{"formula": "substitutional Cl at the O site in a-InGaZnO with In:Ga:Zn = 1:1:4", "xc": "HISS", "remark": "a learned potential made the glass; not checked against measurements; the sites that gave a value needn't be typical", "standard deviation over sites of the Fermi level, counted upwards from the conduction band minimum, at which the ion takes two electrons and parts into a neutral O vacancy and a distant ion (charge +1) [eV]": 0.20}
{"formula": "Zn2SnO4 (P4122) with Mo on 6.25% of the Zn sites (1.5×10²¹ cm⁻³)", "case": "periodic array of neutral dopants, site beside 6 O, at the undoped r2SCAN lattice", "xc": "r2SCAN", "remark": "not checked against measurements", "change in the Fermi level's height above the CBM on including SOC (rigid bands of the undoped host filled with as many electrons) [eV]": 0.000}
{"formula": "W(110) (clean surface)", "case": "ordered monolayer of the carboxylic acid C19H38O2 (R-COOH → RCOO* + ½ H2, R = octadecyl)", "xc": "BEEF-vdW on rev-vdW-DF2 geometries", "remark": "not checked against measurements; a small difference, which magnifies errors; at one density or more, a carboxylate has bent over, and binds through its carbon too", "reaction energy per additional molecule as coverage goes from 4.04 to 4.72 nm⁻² (negative if favourable) [eV]": -2.7}
{"formula": "1-dimethylamino-2-propoxide (dmap*) + HCOOH* → 1-dimethylamino-2-propanol (Hdmap*) + HCOO* on Cu(111)", "case": "Hdmap: 1-dimethylamino-2-propanol, dmap: 1-dimethylamino-2-propoxide", "xc": "r2SCAN+rVV10//rev-vdW-DF2", "remark": "not checked against measurements", "reaction energy for separately adsorbed reactants and products [eV]": 0.02}